DFT results

We ran r2SCAN+SOC on a neutral vacancy on the Pt sublattice in PtRhMo (I4mm) (27-atom cell, μ_i = μ_i(pure element)) (remark: doubtful: it includes the strain energy of another functional's geometry) and found that its E_form is 2.62 eV.

We ran PET-OMat-S (machine-learned potential) on Bi2CdZn3Na2K2Sb2 (Cm) and found that its E_form is -0.27 eV per atom.

We ran DFT (PBEsol) on Ag substituting for Cu in Pt4Cu2Al9 (P-1) (1 in 4) and found that its near-Fermi-level density of states (DOS, window half-width ≈ 0.4 eV) is 0.214 states/eV per atom.

We ran DFT (LDA) on ordered Ba0.5Ca0.5Te2 (P4/nbm) (remark: doubtful: it includes the strain energy of another functional's geometry) and found that its E_form is -1.17 eV per atom.

We ran GW (G0W0 from r2SCAN) on an atomically thin sheet of 4H-CdBr2 (1-layer-thick film) and found that its theoretical bandgap energy is 6.04 eV. In experiments on bulk CdBr2 (R-3m), the band gap is 4.5 eV.

When a (100)-oriented InPt8 surface (I4/mmm) (4.2 Å slab) is calculated with hybrid DFT (HSE06), the workfunction is 5.14 eV.

When I at a substitutional site in Se (Pm-3m) (1/32 substitution) is calculated with PBEsol+D3(BJ) (remark: doubtful: it includes the strain energy of another functional's geometry), the energy of substitution is 0.02 eV.

When a neutral Pt-on-Se antisite defect (site 3 of 4) in Pt2SnTiSe8 (C2/m) (24-atom cell, μ_i = μ_i(pure element)) is calculated with hybrid DFT (HSE06) (remark: doubtful: it includes the strain energy of another functional's geometry), the E_form is 1.06 eV.